intermetallic V6MoAl [Amm2, No. 38], substitutional Ga impurity at the Al site, 1/4 substitution by GGA-PBEsol -> D(E) averaged from about 0.4 eV below to about 0.4 eV above EF 1.076 states/eV per atom
BaAu4As2 (barium gold arsenide) [C2/m, No. 12], (100) surface, 8.0-Å-thick slab by HSE (remark: doubtful: it includes the strain energy of another functional's geometry) -> surface energy per unit area 0.26 J/m2
intermetallic Sc5MnCu4 [P4/mmm, No. 123] by EV93 -> magnetic moment per atom 0.15 μB/atom
YSc5Ga2N8 (yttrium scandium gallium nitride) [Cm, No. 8], neutral Ga vacancy (5-fold site), relative to the pure elements, supercell of 48 atoms by LDA (remark: doubtful: it includes the strain energy of another functional's geometry) -> energy of formation 5.02 eV
intermetallic CoPtNi2Al2 [P4mm, No. 99], substitutional Zn impurity at the Co site, 1/4 substitution by HISS -> D(E) averaged from about 0.4 eV below to about 0.4 eV above EF 0.283 states/eV per atom, near-EF spin polarization 0.33 %, M_tot per cell 5.707 Bohr magnetons, largest local magnetic moment (spin contribution) 1.935 Bohr magnetons
Zr5Sb3 (zirconium antimonide) [P6_3/mcm, No. 193], neutral native Zr interstitial, periodic cell with 32 atoms by r²SCAN -> D(E) averaged from about 0.4 eV below to about 0.4 eV above EF 0.693 states/eV per atom
Ni2Al5 [C2/c], (001) surface, 16.5 Å film by LDA -> computed band gap Eg 0.00 eV
intermetallic AgInSn [R3m, No. 160], (11-20) surface, 8.4-Å-thick slab by HSE -> D(E) averaged from about 0.2 eV below to about 0.2 eV above EF 0.309 states/eV per atom
intermetallic TiMoPd6 [Pmm2, No. 25], neutral Pd vacancy (site 3 of 4), relative to the pure elements, supercell of 32 atoms by PET-OMat-S (machine-learned potential) -> energy of formation 1.99 eV
ordered Zr0.4Ti0.6C [R-3m, No. 166], neutral Ti vacancy (site 2 of 2), relative to the pure elements, supercell of 40 atoms by HSE (remark: doubtful: it includes the strain energy of another functional's geometry) -> energy of formation 10.63 eV
intermetallic La2Pt3InGa4 [C222, No. 21], substitutional Sn impurity at the Ga site (site 1 of 3), 1/12 substitution by GGA-PBEsol -> D(E) averaged from about 0.4 eV below to about 0.4 eV above EF 0.535 states/eV per atom
monoclinic gallium(III) sulfide [Cc, No. 9], substitutional Na impurity at the Ga site (site 1 of 2), 4.17% Na substitution by GGA-PBEsol -> computed largest spacing between adjacent energy levels near the Fermi level 1.131 eV, computed gap between the highest occupied and lowest unoccupied levels 1.131 eV; vs experiment: undoped Ga2S3 (Cc): band gap = 3.2 eV